Calculated properties

r²SCAN run on MgLaAg2 (P63/mmc), (10-10) surface, 4.2 Å film finished: surface energy = 1.14 J/m²
HSE06 run on strontium manganese fluoride (SrMnF6) (R-3m, No. 166), (11-20)-oriented surface, d_slab = 7.1 Å finished: surface energy = 0.15 J/m²
r2SCAN+D3(BJ) run on TiZr2S4Se2 (Cm, No. 8), neutral Se-on-S antisite defect (site 3 of 4), relative to the pure elements, supercell of 36 atoms finished: defect formation energy = 0.47 eV
r2SCAN-L run on Pd-Ag compound Pd5Ag2 (C2/c, No. 15), (001)-oriented surface, d_slab = 10.7 Å finished: calculated band gap = 0.00 eV
PBEsol run on Pd-Ni compound Pd5Ni (R32, No. 155), (10-10)-oriented surface, d_slab = 8.1 Å finished: density of states within about 0.2 eV of the Fermi level = 1.711 states/eV per atom, spin polarisation near the Fermi level = -52.89 %, largest spin moment on one atom = 1.054 μB
r2SCAN+rVV10 run on tungsten tin sulfide (WSnS4) (Cm, No. 8), two-dimensional structure, 1L finished: work function = 6.07 eV
LDA run on SiO2 (P1), Fe substituting for Si (site 4 of 4), 1 in 8 (remark: doubtful: it includes the strain energy of another functional's geometry) finished: substitution energy = 6.70 eV
r²SCAN run on Ti4CoAg (P4/mmm) finished: density of states within about 0.2 eV of the Fermi level = 0.582 states/eV per atom, spin polarisation near the Fermi level = 7.27 %, largest spin moment on one atom = 1.177 μB
r²SCAN run on TaW4Mo (P-3m1), (11-20) surface, 11.2 Å film finished: surface energy = 3.37 J/m²
AM05 run on ordered Mg0.75Zn0.25Se (I-42m, No. 121) finished: energy of formation = -1.06 eV per atom
r²SCAN run on In-Sn compound In3Sn4 (I4/mmm, No. 139), Ga replacing In (next to 8 In and 4 Sn), site fraction 1/15 finished: density of states within about 0.4 eV of the Fermi level = 0.471 states/eV per atom
HSE06 run on LaAgS2O8 (P-3m1) finished: energy of formation = -1.94 eV per atom
r²SCAN run on Ru-In compound RuIn2 (P4/mmm, No. 123), neutral Ru vacancy, supercell of 24 atoms finished: mean outward shift of the defect site's first shell of neighbours = -0.024 Å, largest shift of a host atom = 0.058 Å
MACE-MPA-0 (machine-learned potential) run on NiCu3Ag3Zn (Amm2) finished: bulk modulus = 104 GPa
PBEsol run on VMn2Al5 (I4/mmm) (remark: without LO-TO splitting) finished: top optical phonon = 386 cm⁻¹
HSE06 run on cesium silver bismuth chloride (Cs2AgBiCl6) (I4/m, No. 87), (100)-oriented surface, d_slab = 15.1 Å finished: calculated smallest direct gap = 3.050 eV
PBEsol run on LaZnGa3 (P21/m), (001) surface, 17.1 Å film finished: density of states within about 0.2 eV of the Fermi level = 0.401 states/eV per atom
vdW-DF2 run on Na2Ba2SeSF2 (Imma, No. 74) finished: calculated band gap = 3.12 eV
HSE06 run on USeTe (Pnma, No. 62) finished: density of states within about 0.4 eV of the Fermi level = 0.116 states/eV per atom, spin polarisation near the Fermi level = 51.19 %, largest spin moment on one atom = 1.971 μB
r²SCAN run on thortveitite-type In2Ge2O7 (C2/m), Ca substituting for In, 1 in 6 finished: substitution energy = -1.25 eV
PBEsol run on HgCd3Se2Te2 (Pm, No. 6), Cl replacing Se (next to 3 Cd and 1 Hg), site fraction 1/8 finished: substitution energy = -0.09 eV
vdW-DF run on La-Y-Ag compound La2YAg (C2/m, No. 12) finished: density of states within about 0.4 eV of the Fermi level = 1.235 states/eV per atom
r²SCAN run on K2TiWN4 (I-4) finished: lattice constant a = 5.750 Å, lattice constant c = 8.403 Å
r2SCAN+rVV10 run on Ta-Nb-Ru-Co compound TaNbRu4Co2 (P4/mmm, No. 123), neutral Ta-on-Nb antisite defect, supercell of 32 atoms finished: density of states within about 0.4 eV of the Fermi level = 1.004 states/eV per atom
HSE06 run on ordered Hg0.5Zn0.5Se (Cm, No. 8), (010)-oriented surface, d_slab = 10.3 Å finished: surface energy = 0.23 J/m²
optB86b-vdW run on manganese aluminum silicide (MnAl6Si2) (P-62m, No. 189), (10-10)-oriented surface, d_slab = 5.9 Å (remark: doubtful) finished: spin polarisation near the Fermi level = 1.85 %
PBEsol run on yttrium telluride (Y2Te3) (Fddd, No. 70), (100)-oriented surface, d_slab = 8.6 Å finished: calculated band gap = 0.73 eV
r2SCAN+D3(BJ) run on strontium platinum hydride (Sr2PtH4) (I4/mmm, No. 139), neutral Sr vacancy, relative to the pure elements, supercell of 35 atoms finished: defect formation energy = 6.04 eV
vdW-DF-cx run on Sc-Pt-Sn compound ScPtSn, slab cut parallel to the (10-10) plane, approximately 8 Å thick finished: density of states within about 0.2 eV of the Fermi level = 0.853 states/eV per atom
LDA run on tin silicide (SnSi11) (C222, No. 21), neutral Sn vacancy, supercell of 48 atoms finished: largest spin moment on one atom = 0.000 μB
PBEsol run on titanium rhodium silicide (TiRhSi) (Pnma, No. 62), (100)-oriented surface, d_slab = 12.4 Å finished: density of states within about 0.2 eV of the Fermi level = 0.746 states/eV per atom
PBEsol run on zirconium cobalt germanide (ZrCo4Ge6) (I-42m, No. 121), (001)-oriented surface, d_slab = 4.3 Å finished: surface energy = 1.67 J/m²